- ordered NiSe0.5S0.5 in Cmm2, #35: DFT (r2SCAN) Ni 3d orbital occupancy per atom 8.7, nickel 3d band centre (filled states only, Fermi level at zero) -2.28 eV, Se 4p orbital occupancy per atom 4.5, selenium 4p band centre (filled states only, Fermi level at zero) -4.12 eV, S 3p orbital occupancy per atom 4.6, sulfur 3p band centre (filled states only, Fermi level at zero) -4.82 eV
- Fe2CuZn in Cmm2, #35: DFT (r2SCAN) Fe 3d orbital occupancy per atom 6.8, iron 3d band centre (filled states only, Fermi level at zero) -2.69 eV, Cu 3d orbital occupancy per atom 9.8, copper 3d band centre (filled states only, Fermi level at zero) -3.26 eV, Zn 3d orbital occupancy per atom 10, zinc 3d band centre (filled states only, Fermi level at zero) -7.83 eV
- KMnF4 in P2_1/c, #14: r2SCAN+U K 3p orbital occupancy per atom 6.0, DOS-weighted average of E − E_VBM over occupied K 3p states -11.19 eV, Mn 3d orbital occupancy per atom 4.8, DOS-weighted average of E − E_VBM over occupied Mn 3d states -3.61 eV, F 2p orbital occupancy per atom 5.7, DOS-weighted average of E − E_VBM over occupied F 2p states -3.64 eV
- Na6MnSe4 in P6_3mc, #186: r2SCAN+rVV10 Mn 3d orbital occupancy per atom 5.4, DOS-weighted average of E − E_VBM over occupied Mn 3d states -2.36 eV, Se 4p orbital occupancy per atom 5.3, DOS-weighted average of E − E_VBM over occupied Se 4p states -1.74 eV
- Na2SrCeF8 in I-4m2: DFT (r2SCAN) Ce 5d orbital occupancy per atom 1.1, DOS-weighted average of E − E_VBM over occupied Ce 5d states -2.29 eV, Ce 4f orbital occupancy per atom 0.8, DOS-weighted average of E − E_VBM over occupied Ce 4f states -1.14 eV, F 2p orbital occupancy per atom 5.6, DOS-weighted average of E − E_VBM over occupied F 2p states -1.21 eV
- YRhBi in Pnma: DFT (r2SCAN) Bi 6p orbital occupancy per atom 3.5, bismuth 6p band centre (filled states only, Fermi level at zero) -3.48 eV
- La2Pd6GeB in R-3m, #166: DFT (r2SCAN) La 5d orbital occupancy per atom 1.9, lanthanum 5d band centre (filled states only, Fermi level at zero) -2.83 eV, La 4f orbital occupancy per atom 0.2, lanthanum 4f band centre (filled states only, Fermi level at zero) -2.52 eV, Pd 4d orbital occupancy per atom 9.2, palladium 4d band centre (filled states only, Fermi level at zero) -3.42 eV
- C9H8MgN2O6 in Cc, #9: r2SCAN+rVV10 N 2p orbital occupancy per atom 3.7, DOS-weighted average of E − E_VBM over occupied N 2p states -5.17 eV, H 1s orbital occupancy per atom 0.5, DOS-weighted average of E − E_VBM over occupied H 1s states -6.93 eV, C 2p orbital occupancy per atom 2.5, DOS-weighted average of E − E_VBM over occupied C 2p states -5.13 eV
- Rb2U3ZrO12 in R-3m, #166: DFT (r2SCAN) Zr 4d orbital occupancy per atom 1.7, DOS-weighted average of E − E_VBM over occupied Zr 4d states -3.13 eV, O 2p orbital occupancy per atom 4.6, DOS-weighted average of E − E_VBM over occupied O 2p states -2.04 eV
- Ta2GaN in P63/mmc: DFT (r2SCAN) N 2p orbital occupancy per atom 4.1, nitrogen 2p band centre (filled states only, Fermi level at zero) -6.60 eV
- Sr2PdPt3Si4 in P-4m2, #115: DFT (r2SCAN) Pd 4d orbital occupancy per atom 9.3, palladium 4d band centre (filled states only, Fermi level at zero) -3.82 eV, Pt 5d orbital occupancy per atom 9.0, platinum 5d band centre (filled states only, Fermi level at zero) -4.17 eV, Si 3p orbital occupancy per atom 3.0, silicon 3p band centre (filled states only, Fermi level at zero) -3.63 eV
- C12H8ClNO5S in P-1, #2: r2SCAN+rVV10 C 2p orbital occupancy per atom 2.8, DOS-weighted average of E − E_VBM over occupied C 2p states -4.58 eV, H 1s orbital occupancy per atom 0.7, DOS-weighted average of E − E_VBM over occupied H 1s states -5.59 eV, O 2p orbital occupancy per atom 4.5, DOS-weighted average of E − E_VBM over occupied O 2p states -3.74 eV
- Co2Ni5Rh4 in C2/m, #12: DFT (r2SCAN) Co 3d orbital occupancy per atom 7.7, cobalt 3d band centre (filled states only, Fermi level at zero) -2.95 eV, Ni 3d orbital occupancy per atom 8.7, nickel 3d band centre (filled states only, Fermi level at zero) -2.31 eV, Rh 4d orbital occupancy per atom 8.3, rhodium 4d band centre (filled states only, Fermi level at zero) -3.10 eV
- HfRuIn5 in P4/mmm: DFT (r2SCAN) In 5p orbital occupancy per atom 2.0, indium 5p band centre (filled states only, Fermi level at zero) -3.77 eV
- Pb2MnReO6 in C2/m, #12: r2SCAN+U Re 5d orbital occupancy per atom 4.1, rhenium 5d band centre (filled states only, Fermi level at zero) -6.09 eV, O 2p orbital occupancy per atom 4.9, oxygen 2p band centre (filled states only, Fermi level at zero) -4.77 eV
- Ba3Ru2O7 in I4/mmm: DFT (r2SCAN) Ba 5p orbital occupancy per atom 5.9, barium 5p band centre (filled states only, Fermi level at zero) -12.36 eV, Ru 4d orbital occupancy per atom 5.9, ruthenium 4d band centre (filled states only, Fermi level at zero) -4.05 eV, O 2p orbital occupancy per atom 5.0, oxygen 2p band centre (filled states only, Fermi level at zero) -4.02 eV